Simulation summary

Tersoff (force field) gives zinc-blende SiGe in F-43m (+1.6% biaxial strain in the (110) plane) a cell volume per atom of 21.8 Å³ per atom. HSE06@PBE predicts that orthorhombic ordered Mg0.25Hg0.5Zn0.25Te in Pmm2 has a calculated direct gap E_g,dir of 1.061 eV. LAK gives PdPt in Fd-3m (remark: doubtful: it includes the strain energy of another functional's geometry) a relative energy vs. R-3m ordering of 1.801 meV atom⁻¹. PBEsol predicts that Ti2NbVN4 in C2/m (-0.8% biaxial strain in the (100) plane) has an electronic DOS in a window of about ±0.2 eV centered on the Fermi energy of 0.471 states/eV per atom, an energy difference ΔE with respect to the unstrained lattice of 1.977 meV atom⁻¹ and an average in-plane normal stress (+ tensile, − compressive) of -4.278 GPa. PBE+D3(BJ) predicts that orthorhombic ordered WS1.5Te0.5 in Imm2 has a calculated E_g of 0.41 eV. LDA predicts that wurtzite zinc(II) oxide in P6_3mc has a ΔE_f of -1.64 eV atom⁻¹. In experiments on it, the formation enthalpy is -1.8048 eV/atom (298.15 K). EAM (force field) gives PtNiAgCu5 in Pmm2 (+1.5% uniaxial strain along [001], other dimensions held) an energy difference ΔE with respect to the unstrained lattice of 1.227 meV atom⁻¹ and an applied uniaxial stress (σ > 0 for tension) of 2.052 GPa. LDA gives cubic boron nitride a calculated E_g of 4.46 eV. In experiments on it, the band gap is 6.4 eV (zincblende, 300 K). HSEsol predicts that orthorhombic ordered Cd0.4Zn0.6Se0.8Te0.2 in Imm2 has a calculated direct gap E_g,dir of 1.274 eV. PET-OMAD-S (machine-learned potential) predicts that rhombohedral Zr4CN3 in R-3m ((10-10) biaxial strain, ε = -0.75%) has a cell volume per atom of 11.9 Å³ per atom. PBE+D3(BJ) predicts that NbReS4 in P-6m2 has a cell volume per atom of 17.7 Å³ per atom. PBEsol gives Hf2N2O in Cmc21 (on the lattice of Ti2N2O) a mean nearest-neighbour (NN) spacing of 1.973 Å and a ⟨d⟩ from the Hf site to its 4 NNs of 2.055 Å. PET-OMat-S (machine-learned potential) predicts that alpha-cesium lead tribromide has a ΔE_f of -1.44 eV atom⁻¹. RPBE gives rhombohedral CdGePSb in R3m a cell volume per atom of 29.8 Å³ per atom. PBEsol predicts that cubic Cu3AgBr4 in P-43m has a C44 of 10.42 GPa, a Poisson's ratio (Hill) of 0.425, a longitudinal wave velocity of the polycrystalline aggregate of 3.303 km/s, a polycrystalline transverse sound velocity of 1.192 km/s and an elastic-constant Debye temperature T_D of 140.8 K. CHGNet 0.3.0 (machine-learned potential) predicts that orthorhombic FePt2Ni in Cmmm ((001) biaxial strain, ε = -1%) has a cell volume per atom of 13.4 Å³ per atom.